Calculated properties

With LAK on r²SCAN geometries, we obtain for an O atom (bonded to 3 In and 1 Ga; 3.62 Å from the defect) at an O vacancy (charge +2; the missing O was bonded to 1 In, 1 Ga and 2 Zn; nearest metals In at 2.2 Å, Ga at 2.4 Å, Zn at 2.4 Å, Zn at 2.5 Å and In at 3.6 Å) in a-InGaZnO$_{4}$ cooled at a rate of 270 × 10¹² K/s (remark: such values missed their lab check; a learned potential made the glass) a quadrupole coupling C_Q of ¹⁷O of 2.36 MHz.